Computed values

* Fe2MoO6 (space group Pbcn): r2SCAN+U spin-spiral energy gain over the lowest collinear state 0.0 meV per magnetic atom, proportion of the spin-twist energy penalty cancelled by competing interactions 40 %, deviation from collinearity of the nearest mutually rotated spins in the spin spiral 0.00 degrees, magnitude of the spin-spiral wave vector q 0 ° per nm
* Al22GdO34 (space group P-1): r2SCAN meta-GGA spin-spiral energy gain over the lowest collinear state 0.0 meV per magnetic atom, deviation from collinearity of the nearest mutually rotated spins in the spin spiral 0.00 degrees, magnitude of the spin-spiral wave vector q 0 ° per nm
* Cu5FeO13Sc6 (space group P-6m2): r2SCAN+U spin-spiral energy gain over the lowest collinear state 16.0 meV per magnetic atom, magnitude of the spin-spiral wave vector q 742 ° per nm
* Ni5O8 (space group R-3m): r2SCAN+U spin-spiral energy gain over the lowest collinear state 0.0 meV per magnetic atom, proportion of the spin-twist energy penalty cancelled by competing interactions 20 %, deviation from collinearity of the nearest mutually rotated spins in the spin spiral 0.00 degrees, magnitude of the spin-spiral wave vector q 0 ° per nm
* Y2CuMnO5 (space group Pmn21): r2SCAN+U spin-spiral energy gain over the lowest collinear state 2.3 meV per magnetic atom, magnitude of the spin-spiral wave vector q 359 ° per nm, pitch length of the magnetic spiral 10 Å, deviation from collinearity of the nearest mutually rotated spins in the spin spiral 64 degrees
* MnO4Sr3 (space group Pmn21): r2SCAN meta-GGA spin-spiral energy gain over the lowest collinear state 7.9 meV per magnetic atom, magnitude of the spin-spiral wave vector q 373 ° per nm, pitch length of the magnetic spiral 10 Å, deviation from collinearity of the nearest mutually rotated spins in the spin spiral 68 degrees
* ZnMn4O5 (space group I-4): r2SCAN+U spin-spiral energy gain over the lowest collinear state 7.2 meV per magnetic atom, magnitude of the spin-spiral wave vector q 205 ° per nm, pitch length of the magnetic spiral 18 Å, deviation from collinearity of the nearest mutually rotated spins in the spin spiral 73 degrees
* Gd3Ga5O12 (gadolinium gallium garnet) (space group Ia-3d): r2SCAN meta-GGA spin-spiral energy gain over the lowest collinear state 0.0 meV per magnetic atom, deviation from collinearity of the nearest mutually rotated spins in the spin spiral 0.00 degrees, magnitude of the spin-spiral wave vector q 0 ° per nm